Calculated properties

rev-vdW-DF2 predicts that the splitting of adsorbed SiH3N(CH3)2 into adsorbed SiH2N(CH3)2 and one hydrogen adatom on the silicon-terminated (10-11) plane of hexagonal MoSi2 has a TS Si···H distance (bond cleavage) of 1.56 Å, a magnitude of the TS imaginary frequency with the slab atoms held fixed of 117 1/cm, a net Bader charge of the adsorbate at the transition state of -0.26 e and a ΔZPE‡ (forward) of -0.03 eV. rev-vdW-DF2 predicts that the H-transfer step from adsorbed SiH2F2 to the Mo(321) surface, SiH2F2* → SiHF2* + H* (remark: it probably has a faster way to split) has a TS Si···H distance (bond cleavage) of 1.86 Å, a magnitude of the TS imaginary frequency with the slab atoms held fixed of 175 1/cm, a net Bader charge of the adsorbate at the transition state of -0.75 e and a ΔZPE‡ (forward) of -0.04 eV. rev-vdW-DF2 predicts that SiH2I2* → SiHI2* + H* on the Si-terminated tetragonal WSi2(112) surface has a TS Si···H distance (bond cleavage) of 1.58 Å, a magnitude of the TS imaginary frequency with the slab atoms held fixed of 151 1/cm, a net Bader charge of the adsorbate at the transition state of -0.11 e and a ΔZPE‡ (forward) of -0.06 eV. rev-vdW-DF2 predicts that cleavage of hydrogen from surface-bound SiHN(CH3)2, with SiN(CH3)2 and H both staying adsorbed, on Mo5Si3(110) terminated by silicon has a TS Si···H distance (bond cleavage) of 2.96 Å, a magnitude of the TS imaginary frequency with the slab atoms held fixed of 598 1/cm, a net Bader charge of the adsorbate at the transition state of -0.48 e and a ΔZPE‡ (forward) of -0.06 eV. rev-vdW-DF2 predicts that cleavage of hydrogen from surface-bound SiHF2, with SiF2 and H both staying adsorbed, on NbSi2(10-12) terminated by silicon has a TS Si···H distance (bond cleavage) of 2.02 Å, a magnitude of the TS imaginary frequency with the slab atoms held fixed of 229 1/cm, a net Bader charge of the adsorbate at the transition state of -0.51 e and a ΔZPE‡ (forward) of -0.08 eV. rev-vdW-DF2 gives SiH3OCH(CH2N(CH3)2)(CH3)* → SiH2OCH(CH2N(CH3)2)(CH3)* + H* on the Ni-terminated δ-Ni2Si(100) surface (b < a < c) (remark: it probably has a faster way to split) a TS Si···H distance (bond cleavage) of 2.11 Å, a magnitude of the TS imaginary frequency with the slab atoms held fixed of 319 1/cm, a net Bader charge of the adsorbate at the transition state of 0.06 e and a ΔZPE‡ (forward) of -0.04 eV. rev-vdW-DF2 gives the dissociation of adsorbed SiH into adsorbed H and Si on Ni(111) (remark: the saddle is mainly another motion than the bond's breaking) a TS Si···H distance (bond cleavage) of 1.54 Å, a magnitude of the TS imaginary frequency with the slab atoms held fixed of 628 1/cm, a net Bader charge of the adsorbate at the transition state of 0.40 e and a ΔZPE‡ (forward) of -0.05 eV. rev-vdW-DF2 predicts that the H-transfer step from adsorbed SiH2OH to the Ru(10-11) surface, SiH2OH* → SiHOH* + H* (remark: the barrier may be far too high, as the path may not begin at the reactant's lowest pose) has a TS Si···H distance (bond cleavage) of 1.98 Å, a magnitude of the TS imaginary frequency with the slab atoms held fixed of 369 1/cm, a net Bader charge of the adsorbate at the transition state of 0.14 e and a ΔZPE‡ (forward) of 0.01 eV. rev-vdW-DF2 gives the cleavage of adsorbed SiHI2 into adsorbed SiI2 and one H adatom on the Si-terminated (021) face of TiSi2 in the C49 structure (lattice constants ordered a < c < b) (remark: a lower path, on which other bonds change too, may exist) a TS Si···H distance (bond cleavage) of 2.14 Å, a magnitude of the TS imaginary frequency with the slab atoms held fixed of 116 1/cm, a net Bader charge of the adsorbate at the transition state of -0.76 e and a ΔZPE‡ (forward) of -0.05 eV. rev-vdW-DF2 predicts that cleavage of hydrogen from surface-bound SiH4, with SiH3 and H both staying adsorbed, on TaSi2(10-12) terminated by silicon has a TS Si···H distance (bond cleavage) of 2.06 Å, a magnitude of the TS imaginary frequency with the slab atoms held fixed of 502 1/cm, a net Bader charge of the adsorbate at the transition state of -0.61 e and a ΔZPE‡ (forward) of -0.06 eV. rev-vdW-DF2 gives SiH4* → SiH3* + H* on Co-precovered Co/Si-terminated CoSi(100) (20.5 Co/nm²) (1.17 nm² of surface per periodic cell) (remark: the barrier may be too low, as DFT didn't follow the whole path) a TS Si···H distance (bond cleavage) of 1.85 Å, a magnitude of the TS imaginary frequency with the slab atoms held fixed of 161 1/cm, a net Bader charge of the adsorbate at the transition state of -0.07 e and a ΔZPE‡ (forward) of -0.03 eV. rev-vdW-DF2 predicts that the reaction SiHF* → SiF* + H* on Ni/Si-terminated NiSi(111) (remark: the surface itself rearranges) has a TS Si···H distance (bond cleavage) of 2.04 Å, a magnitude of the TS imaginary frequency with the slab atoms held fixed of 136 1/cm, a net Bader charge of the adsorbate at the transition state of 0.13 e and a ΔZPE‡ (forward) of -0.06 eV. rev-vdW-DF2 predicts that the reaction SiH4* → SiH3* + H* on Si-terminated TiSi(210) (axes b < c < a) has a TS Si···H distance (bond cleavage) of 2.15 Å, a magnitude of the TS imaginary frequency with the slab atoms held fixed of 662 1/cm, a net Bader charge of the adsorbate at the transition state of -0.72 e and a ΔZPE‡ (forward) of -0.10 eV. rev-vdW-DF2 predicts that the reaction SiHF* → SiF* + H* on Si-terminated IrSi(011) (axes b < a < c) has a TS Si···H distance (bond cleavage) of 1.76 Å, a magnitude of the TS imaginary frequency with the slab atoms held fixed of 19 1/cm, a net Bader charge of the adsorbate at the transition state of 0.66 e and a ΔZPE‡ (forward) of -0.05 eV. rev-vdW-DF2 gives SiH3Cl(ads) → SiH2Cl(ads) + H(ads) on CoSi2(110) with mixed Co/Si termination (remark: it probably has a faster way to split; the saddle is mainly another motion than the bond's breaking) a TS Si···H distance (bond cleavage) of 1.51 Å, a magnitude of the TS imaginary frequency with the slab atoms held fixed of 18 1/cm, a net Bader charge of the adsorbate at the transition state of 0.00 e and a ΔZPE‡ (forward) of -0.01 eV. rev-vdW-DF2 predicts that hydrogen transfer from adsorbed SiH3OCH(CH2N(CH3)2)(CH3) to the Si-terminated (111) face of NiSi2 (forming SiH2OCH(CH2N(CH3)2)(CH3)* + H*) (remark: it probably has a faster way to split) has a TS Si···H distance (bond cleavage) of 1.72 Å, a magnitude of the TS imaginary frequency with the slab atoms held fixed of 365 1/cm, a net Bader charge of the adsorbate at the transition state of -0.23 e and a ΔZPE‡ (forward) of -0.07 eV.